Calculated properties

At the r2SCAN level, ordered Sc0.5In0.5N (space group P4/mmm, no. 123) shows a formation energy from the elements of -1.02 eV/atom.
At the PBEsol level, zinc pyroarsenate (space group C2/m, no. 12) shows a mass density of 5.007 g/cm^3, an average nearest-neighbour interatomic distance of 1.754 angstrom, a lattice parameter a of 6.567 angstrom, a length of lattice vector b of 8.497 angstrom, a length of lattice vector c of 4.800 angstrom and a conventional unit-cell parameter β of 103.6 degrees.
According to PBEsol, Na2CO3 (space group C2/m) (+1.5% biaxial strain in the (001) plane) has a calculated min. direct gap of 3.999 eV.
At the PET-OMAD-S (machine-learned potential) level, Ga2AlP3 (space group P3m1, no. 156) (+2% uniaxial strain along [0001], other dimensions held) shows a strain energy Es of 3.803 meV/atom and a σ_uniaxial (tensile > 0) of 3.007 GPa.
At the LDA level, Mg2Cd (space group Fm-3m, no. 225) shows a formation energy from the elements of 0.00 eV/atom.
At the PBE level, ordered MgSe0.25Te0.75 (space group P3m1, no. 156) (+1.5% biaxial strain in the (0001) plane) (remark: without LO-TO splitting) shows an ω_max(Γ) of 288 cm-1.
At the PBEsol level, ordered AlAs0.5Sb0.5 (space group Cm, no. 8) (Cm order with 50% unlike pairs) shows an effective mass of electrons of 0.10 m_0.
According to PBEsol, Pb2WTeO8 (space group I-4, no. 82) has a formation energy from the elements of -1.50 eV/atom.
At the LDA level, Rb3BrI2 (space group P4/mmm, no. 123) shows a harmonic mean of the directional hole effective masses of 0.818 m_0.
At the HSE06 level, a sheet of TiSe2 (on the lattice of SnSe2) shows a calculated min. direct gap of 0.999 eV.
At the PBE level, ordered InAs0.5Sb0.5 (space group P-4m2, no. 115) (on the lattice of In2PSb) (remark: without LO-TO splitting) shows an ω_max(Γ) of 203 cm-1.
According to PET-MAD-S 1.6 (machine-learned potential), HfRu2N3 (space group P-3m1, no. 164) has a V/N of 10.2 A^3/atom.
At the PBEsol level, ordered Ga0.75In0.25N (space group I4/mmm, no. 139) shows a formation energy from the elements of -0.01 eV/atom.
At the r2SCAN level, PbFCl (space group P4/nmm, no. 129) (on the lattice of BaFCl) shows an average nearest-neighbour interatomic distance of 2.832 angstrom and an average Pb-site bond length (4 nearest neighbors) of 2.606 angstrom.
According to r2SCAN, CaPt2P2 (space group I4/mmm, no. 139) has an average DOS within approximately ±0.2 eV of the Fermi level of 0.345 states/eV per atom.
According to PBEsol, ordered In0.5Ga0.5P0.5As0.5 (space group P3m1, no. 156) has a lattice parameter a of 4.056 angstrom, a length of lattice vector c of 6.743 angstrom, a mass density of 5.021 g/cm^3 and an average nearest-neighbour interatomic distance of 2.472 angstrom.
At the revPBE level, ordered Sc0.5Al0.5N (space group R-3m, no. 166) shows a calculated min. direct gap of 2.613 eV.
According to PBE, Ti2Ta2Ni2B (space group I-4m2) has a formation energy from the elements of -0.34 eV/atom.
According to MACE-MPA-0 (machine-learned potential), ordered Rb0.5Li0.5BiO3 (space group R3, no. 146) has a V/N of 14.9 A^3/atom.
According to PBE, ordered Mn3In0.5Ga0.5C (space group P4/mmm, no. 123) (+1.5% biaxial strain in the (001) plane) has an average DOS within approximately ±0.2 eV of the Fermi level of 0.895 states/eV per atom, a spin polarization around the Fermi energy of -35.49 %, a maximum atom-resolved spin moment of 2.439 μ_B, a strain energy Es of 6.961 meV/atom and a mean in-plane stress σ∥ (positive = tensile) of 5.394 GPa.
At the MACE-MPA-0+D3(BJ) (machine-learned potential) level, CdI2-type hafnium(IV) selenide (-1.5% biaxial strain in the (0001) plane) shows a lowest Γ-point phonon frequency excluding acoustic modes (imaginary reported as negative) of 127.7 cm-1.
According to PBEsol, NaCuHfN2 (space group P-4m2, no. 115) has a V/N of 15.2 A^3/atom.
According to MACE-MPA-0 (machine-learned potential), AuIn (space group P4/mmm) (+1% uniaxial strain along [001]) has a lowest Γ-point phonon frequency excluding acoustic modes (imaginary reported as negative) of 51.39 cm-1.
According to PBEsol, TiTa (space group Cmmm) has a DOS(EF) of 1.735 states/eV per atom, a Fermi velocity averaged over the Fermi surface of 3.692 10⁵ m/s and a total energy with respect to the P3m1 structure of -100.8 meV/atom.